Computed values

Formula	Symmetry	Method	Remark	Result
SrPd2Ag4	I4/mmm	r²SCAN	-	unscreened Drude plasma frequency ħω_p 4.46 eV; smallest principal Drude plasma energy ħω_p 3.84 eV; lowest volume plasmon energy E$_p$ 8.23 eV; plasmonic quality factor −ε$_1$/ε$_2$ at 633 nm 0.70; solar absorptance of an opaque sample 37 %; light transmittance τ$_v$ of a 10 nm layer 36 %
CaZrP	P4/nmm	r²SCAN	-	zirconium 4d occupation number per atom 3.3; zirconium 4d band centre (filled states only, Fermi level at zero) -1.62 eV; phosphorus 3p occupation number per atom 4.4; phosphorus 3p band centre (filled states only, Fermi level at zero) -3.40 eV
K$_3$Ga$_2$As$_2$	Immm	r2SCAN+rVV10	-	V/N 29.0 Å³ per atom
Cs$_2$PdPu$_3$O$_{12}$	C2/m	r²SCAN	-	nearest-neighbour Pu–O distance 1.90 Å; nearest-neighbour Pd–O distance 1.97 Å; nearest-neighbour Cs–O distance 3.31 Å
Sc11In9Ga4	Cmmm	r²SCAN	-	gallium electric field gradient (V$_{zz}$) 0.58 ×10²¹ V/m²; EFG asymmetry parameter η at the Ga site 0.01; magnitude of the Ga quadrupole coupling constant 2.41 MHz; highest nuclear quadrupole resonance frequency of gallium 1.20 MHz
Fe2Zn11	I-43m	r²SCAN	-	theoretical bandgap 0.00 eV
SrNi$_2$AsN	Cmcm	r²SCAN	-	magnitude of the Ni quadrupole coupling constant 9.27 MHz; highest nuclear quadrupole resonance frequency of nickel 5.00 MHz; arsenic electric field gradient (V$_{zz}$) -3.29 ×10²¹ V/m²; EFG asymmetry parameter η at the As site 0.78; magnitude of the As quadrupole coupling constant 24.7 MHz; highest nuclear quadrupole resonance frequency of arsenic 13.5 MHz
Y$_{10}$Sb$_3$Se$_7$	C2/m	r2SCAN+rVV10	-	total DOS at the Fermi energy calculated with SOC 0.44 per eV per atom
triclinic WO3	P-1	r²SCAN	-	elastic constant C$_{24}$ 15.4 GPa; elastic constant C$_{25}$ 22.2 GPa; elastic constant C$_{26}$ 18.1 GPa; elastic constant C$_{34}$ 9.9 GPa; elastic constant C$_{35}$ 15.2 GPa; elastic constant C$_{36}$ 28.4 GPa
FrCaBiCl$_6$	P312	HSE06	-	theoretical bandgap 5.10 eV
Sc$_{10}$Si$_3$Sb$_3$	P$\bar{6}$2m	r²SCAN	-	average Bader charge of Sc 1.30 e; average Bader charge of Si -2.30 e; average Bader charge of Sb -2.05 e
Ti$_7$In$_3$	C2/m	r²SCAN	-	B$_0$ 103 GPa
LaCeO$_2$I$_2$	P4mm	r2SCAN+rVV10	-	lanthanum electric field gradient (V$_{zz}$) 10.5 ×10²¹ V/m²; EFG asymmetry parameter η at the La site 0.09; magnitude of the La quadrupole coupling constant 52.4 MHz; highest nuclear quadrupole resonance frequency of lanthanum 11.2 MHz; oxygen electric field gradient (V$_{zz}$) -0.53 ×10²¹ V/m²; EFG asymmetry parameter η at the O site 0.15
YAg$_5$Zn$_2$	Immm	r²SCAN	-	Bader volume averaged over Y sites 17.5 Å³; Bader volume averaged over Ag sites 20.1 Å³; Bader volume averaged over Zn sites 15.9 Å³
Ba$_3$TiMo$_2$O$_9$	C2	r²SCAN	-	T$_N$ 359 K; mean-field estimate of the ordering temperature 548 K; Weiss constant θ -397 K; energy width of the spin-wave spectrum 236 meV; spin-wave velocity along the fastest direction 93 km/s; magnon velocity (minimum) 48 km/s
Y2PdGeSi	C2/m	r²SCAN	-	B$_0$ 103 GPa
Y$_3$Mg$_2$Au$_3$Cd	Amm2	r²SCAN	-	volume-specific absorption cross-section σ$_{abs}$/V of a small sphere in H₂O (400–700 nm) 24 μm²/μm³; volume-specific absorption cross-section σ$_{abs}$/V of a small sphere in H₂O (700–1350 nm) 6.3 μm²/μm³
IrInGa	P$\bar{6}$2m	r²SCAN	-	indium electric field gradient (V$_{zz}$) -2.42 ×10²¹ V/m²; EFG asymmetry parameter η at the In site 0.91; magnitude of the In quadrupole coupling constant 45.2 MHz; highest nuclear quadrupole resonance frequency of indium 7.01 MHz; gallium electric field gradient (V$_{zz}$) -4.28 ×10²¹ V/m²; EFG asymmetry parameter η at the Ga site 0.06
La$_6$InSb	P4/mmm	r²SCAN	-	worst-axis resistivity scaling figure of merit ρ$_0$ × λ 18.3 ×10⁻¹⁶ Ω m²; spin polarization of the current 10 %
Zr$_2$TiPt$_9$	P4/mmm	r²SCAN	-	elastic constant C$_{11}$ 367 GPa; elastic constant C$_{12}$ 187 GPa; elastic constant C$_{13}$ 187 GPa; elastic constant C$_{33}$ 366 GPa; elastic constant C$_{44}$ 134 GPa; elastic constant C$_{66}$ 135 GPa
U(PO$_4$)(OH)	Cmce	r2SCAN+U	-	uranium 6d occupation number per atom 1.4; U 6d-band center vs. VBM (occupied states) -5.33 eV; uranium 5f occupation number per atom 2.6; U 5f-band center vs. VBM (occupied states) -0.87 eV; hydrogen 1s occupation number per atom 0.3; H 1s-band center vs. VBM (occupied states) -6.77 eV
CaLa$_2$CoO$_6$	P2$_1$/c	r2SCAN+U	-	magnetic ordering (Curie) temperature 1.1 K; mean-field estimate of the ordering temperature 1.6 K; Weiss constant θ 1.6 K; energy width of the spin-wave spectrum 1.5 meV; D$_{sw}$ 2.8 meV Å²; magnetic exchange stiffness (A$_{ex}$) 0.01 pJ/m
Ac$_5$W$_2$O$_{12}$	P1	r2SCAN+U	-	theoretical bandgap 1.74 eV
EuAuSn	Imm2	r²SCAN	-	Eu 5d partial density of states at the Fermi level per eV per Eu atom 0.33; Eu 4f partial density of states at the Fermi level per eV per Eu atom 0.66; Au 5d partial density of states at the Fermi level per eV per Au atom 0.065; Sn 5s partial density of states at the Fermi level per eV per Sn atom 0.021; Sn 5p partial density of states at the Fermi level per eV per Sn atom 0.34
Tl$_3$CdMn$_2$F$_9$	P$\bar{3}$m1	r2SCAN+U	-	electron DOS effective mass 1.3 m₀; 300 K effective density of conduction-band states N$_C$ 3.5e+19 cm^-3; separation between the lowest conduction band and the next one of the same spin 0.88 eV; effective mass (holes) 21 m₀; effective hole mass for density of states calculations 31 m₀; effective density of states in the valence band at room temperature 4.4e+21 cm^-3
Hf$_2$Ni$_2$Rh$_4$B	I4/mmm	r²SCAN	-	Ni spin moment magnitude (with SOC) 0.18 Bohr magnetons; net spin moment μ$_S$ from a spin-orbit calculation 0.46 μB per formula unit
Sr$_2$PtAg	P2$_1$/m	r²SCAN	-	nearest-neighbour Pt–Ag distance 2.84 Å; nearest-neighbour Sr–Pt distance 3.18 Å
KNa2BN2	I4/mmm	r²SCAN	-	potassium electric field gradient (V$_{zz}$) 2.32 ×10²¹ V/m²; EFG asymmetry parameter η at the K site 0.00; magnitude of the K quadrupole coupling constant 3.39 MHz; highest nuclear quadrupole resonance frequency of potassium 1.69 MHz; sodium electric field gradient (V$_{zz}$) 0.62 ×10²¹ V/m²; EFG asymmetry parameter η at the Na site 0.00
CuAuO2	I4122	r²SCAN	-	real permittivity ε′ at 633 nm 4.1; optical dielectric constant (imaginary part, 633 nm) 1.8
FeC$_6$O$_2$N$_6$H$_8$	C2/m	r2SCAN+rVV10	-	average spin moment per Fe atom including induced moments 4 Bohr magnetons
Sr$_3$SnH$_2$	Cmcm	r2SCAN+rVV10	-	effective hole mass parallel to a 0.33 m₀; hole effective mass along the b axis 1.5 m₀; hole effective mass along the c axis 4.0 m₀
SrPt	Cmcm	r²SCAN	metallic, and in good metals electrons carry most of the heat	bulk-to-shear modulus ratio 2.13; longitudinal speed of sound 3.16 km/s; shear wave velocity 1.70 km/s; Debye sound velocity v$_D$ 1.89 km/s; θ$_D$ 189 K; κ$_L$,min 0.41 W m⁻¹ K⁻¹